Calculations on TiCo₂Ge [I4/mmm] with DFT (r2SCAN) yield a net moment of 0.50 μB/atom. Experiment gives TiCo2Ge (Fm-3m) a saturation moment per atom of 0.5 μB (low temperature compared to Tc, SQUID magnetometry).